First-principles data

Formula & Symmetry & Case & Theory & Remark & Surface energy [J/m2] \\
\hline
CsBi2F7 & Cmmm & (100) surface, 14.5 Å film & HISS & doubtful: it includes the strain energy of another functional's geometry & 0.2 \\
AuInBi & P63mc & (11-20) surface, 9.0 Å film & r2SCAN & - & 0.3 \\
LaSc5Al4 & P4/mmm & (101) surface, 13.2 Å film & HISS & doubtful: it includes the strain energy of another functional's geometry & 1.4 \\
NiCu4Al2 & R3m & (11-20) surface, 5.3 Å film & EAM (force field) & - & 1.6 \\
Hf2MoSi2 & P4/mbm & (100) surface, 13.2 Å film & TM & doubtful: it includes the strain energy of another functional's geometry & 3.0 \\
PdGa & P213 & (001) surface, 12.2 Å film & N12 & doubtful: it includes the strain energy of another functional's geometry & 1.2 \\
monoclinic cobalt metagermanate & - & (001) face, 4.9 Å thick & PET-OMat-S (machine-learned potential) & - & 0.8 \\
tetragonal NbPd & P4/mmm, tetragonal & (110) face, 9.8 Å thick & LDA & doubtful: it includes the strain energy of another functional's geometry & 2.8 \\
tetragonal BaAg2GaSn & P4/nmm, tetragonal & (100) face, 9.5 Å thick & vdW-DF3-opt2 & doubtful: it includes the strain energy of another functional's geometry & 0.8 \\
Nb11W & Immm & (001) surface, 4.9 Å film & PBEsol & - & 2.5 \\
orthorhombic Ca2CdAsSb & Cmc21, orthorhombic & (100) face, 6.6 Å thick & HSE06 & - & 0.8 \\
rhombohedral BaCaIrGa & R3m, rhombohedral & (11-20) face, 6.5 Å thick & r2SCAN & - & 0.7 \\
RbNaS & P4/nmm & (100) surface, 11.6 Å film & PBEsol & - & 0.4 \\
cubic Ca2AgIn & Fm-3m, cubic & (110) face, 7.9 Å thick & r2SCAN & - & 0.7 \\
tetragonal Y2Pt2Bi & P4/mbm, tetragonal & (100) face, 7.9 Å thick & AM05 & doubtful: it includes the strain energy of another functional's geometry & 1.4 \\
trigonal ZrTaCSn & P-3m1, trigonal & (10-10) face, 11.4 Å thick & HSE06 & doubtful: it includes the strain energy of another functional's geometry & 2.5 \\
hexagonal Cu3Sn2Bi & P63/mmc, hexagonal & (10-10) face, 10.9 Å thick & r2SCAN & - & 0.6 \\
VPt3 & Pm-3m & (311) surface, 7.0 Å film & r2SCAN & doubtful & 2.3 \\
CaCuO2 & Cmmm & (110) surface, 13.5 Å film & PBEsol & - & 1.2 \\
orthorhombic Cd2ZnS3 & Pmn21, orthorhombic & (100) face, 8.0 Å thick & GAM & doubtful: it includes the strain energy of another functional's geometry & 0.4 \\
monoclinic WAlO4 & P21/c, monoclinic & (001) face, 10.0 Å thick & PET-OMAD-S (machine-learned potential) & - & 1.5 \\
rhombohedral Cr3N2 & R-3c, rhombohedral & (0001) face, 9.4 Å thick & vdW-DF-C09 & doubtful: it includes the strain energy of another functional's geometry & 2.7 \\
monoclinic Zr2Pt2Ga & C2/c, monoclinic & (010) face, 5.6 Å thick & HSE12 & doubtful: it includes the strain energy of another functional's geometry & 1.8 \\
tetragonal La4Sc & I4/mmm, tetragonal & (101) face, 10.7 Å thick & LDA & doubtful: it includes the strain energy of another functional's geometry & 1.1 \\